Computed values

compound  space group  functional  remark  net spin moment [μB per atom]
Sr2PdIn3  P3m1  r²SCAN  -  0.00
BaMn2Ru4O11  Cc  r2SCAN+U  the magnetic order is undecided  0.00
Ag3Al4  R-3m  r²SCAN  -  0.00
Cd3Te2S  Imm2  r2SCAN+rVV10  -  0.00
Mn3Fe  Immm  r²SCAN  -  0.00
Mn2Co4GaGe  P4/mmm  r²SCAN  -  1.16
Fe5Ir4  I4/mmm  r²SCAN  -  0.00
Li4PbO4  Cmcm  r²SCAN  -  0.00